ZrTiSi2 (space group Pmc21), +2% uniaxial strain along [001] | LDA | electronic DOS in a window of about ±0.2 eV centered on the Fermi energy: 0.325 states/eV per atom
ordered Zr0.5Ti0.5N (space group P-6m2, hexagonal), +0.75% biaxial strain in the (0001) plane | SCAN | electronic DOS in a window of about ±0.2 eV centered on the Fermi energy: 0.269 states/eV per atom | energy relative to the unstrained structure: 2.700 meV/atom | ⟨σ∥⟩ (tension positive): 4.523 GPa
CrMnP2 (space group P-3m1, trigonal) | GGA-PBEsol | electronic DOS in a window of about ±0.2 eV centered on the Fermi energy: 0.619 states/eV per atom | average vF: 2.882 10⁵ m/s | spin polarization near the Fermi level: -4.93 % | largest single-site spin moment (m_max): 1.498 Bohr magnetons
ordered Hf0.8Zr0.2N (space group I4/mmm, tetragonal) | r²SCAN | electronic DOS in a window of about ±0.2 eV centered on the Fermi energy: 0.293 states/eV per atom
TaTi3Si3Ge (space group Pm, monoclinic) | GGA-PBEsol | electronic DOS in a window of about ±0.2 eV centered on the Fermi energy: 0.597 states/eV per atom
delta-yttrium dihydride | AM05 | electronic DOS in a window of about ±0.2 eV centered on the Fermi energy: 0.226 states/eV per atom | average vF: 6.375 10⁵ m/s
HfNb2CN2 (space group P3m1, trigonal), -2% biaxial strain in the (11-20) plane | GGA-PBE | electronic DOS in a window of about ±0.2 eV centered on the Fermi energy: 0.397 states/eV per atom
Pd2GeSi (space group Pmm2) | WC | electronic DOS in a window of about ±0.2 eV centered on the Fermi energy: 0.408 states/eV per atom | average vF: 7.011 10⁵ m/s